First-principles data

Task: estimate the HISS result for extra O atom at an interstitial site near the amorphous SiO2/amorphous InGaZnO4 interface (d = 3.7 Å from interface 1 into a-InGaZnO4, bonding: 1 O (q = +2), 2 Ga + 1 In (q = -2)) (remark: one site in one model; includes a wider rearrangement of the stack; the defect moves or rebonds away from this site; its depth differs with its charge; the same calculation in HSE06 missed its lab check).
Answer: effective correlation energy U (charge 0) 1.27 eV